Q: What does AFQMC on cohesion (with the RPA's size correction) give for tetragonal ordered Sr₀.₂Ca₀.₈O (space group I4/m, tetragonal)?
A: The cohesive energy from auxiliary-field quantum Monte Carlo is 5.43 eV/atom and the fraction of the cohesive energy due to electron correlation is 34 %.

Task: estimate the DFT (r2SCAN) result for trigonal Cs₂ZnSn (space group P3₁21, trigonal).
Answer: volume 45.1 Å³/atom

Task: estimate the DFT (r2SCAN) result for a (111)-oriented surface of cubic VMo (space group Pm3̄m, cubic).
Answer: surface energy σ 3.20 J/m^2

Task: estimate the r2SCAN+U result for tetragonal K₂Na₂Li₂Co₂O₅ (space group P4₂/mnm, tetragonal).
Answer: calculated density 3.11 g cm⁻³

Q: What does DFT (r2SCAN) give for orthorhombic Lu₂NiIn₂Sn₄ (space group Cmmm, orthorhombic)?
A: The shear modulus is 41 GPa and the Young's modulus is 103 GPa.

Task: estimate the r2SCAN+rVV10 result for triclinic In₃AsS₆ (space group P1, triclinic).
Answer: ΔEf -0.59 eV/atom

Task: estimate the DFT (r2SCAN) result for monoclinic Nb₄MnFeGe (space group P2/m, monoclinic).
Answer: volume 15.7 Å³/atom

Q: What does r2SCAN+U give for tetragonal Rb₃LiMn₂InF₁₁ (space group P4/nmm, tetragonal)?
A: The volume is 14.4 Å³/atom.

Q: What does DFT (r2SCAN) give for hexagonal W₂Re₁₀C₇ (space group P6̄m2, hexagonal)?
A: The volume is 11.3 Å³/atom.

Q: What does r2SCAN+rVV10 give for monoclinic Zn₂CrS₄ (space group Cm, monoclinic) (remark: the magnetic order is undecided)?
A: The total magnetic moment per atom is 0.42 μ_B/atom.

Q: What does DFT (r2SCAN) give for monoclinic Ca₃TiO₅ (space group P2₁/m, monoclinic)?
A: The total magnetic moment per atom is 0.00 μ_B/atom.

Q: What does DFT (r2SCAN) give for hexagonal CrRhP (space group P6̄2m, hexagonal)?
A: The volume is 13.5 Å³/atom.

Task: estimate the r2SCAN+rVV10 result for orthorhombic Pb₂InGaTe₅ (space group Pbca, orthorhombic).
Answer: volume 35.2 Å³/atom

Q: What does DFT (r2SCAN) give for tetragonal FeF₄ (space group I4₁/amd, tetragonal)?
A: The shear modulus is 39 GPa and the Young's modulus is 97 GPa.

Task: estimate the r2SCAN+rVV10 result for PbCrO4 (space group Pnma).
Answer: ΔEf -1.78 eV/atom
In experiments on PbCrO4 (P21/c), the formation enthalpy is -930.9 kJ/mol (298.15 K).

Task: estimate the DFT (r2SCAN) result for monoclinic Cu₂TaO₃ (space group P2, monoclinic).
Answer: total magnetic moment per atom 0.00 μ_B/atom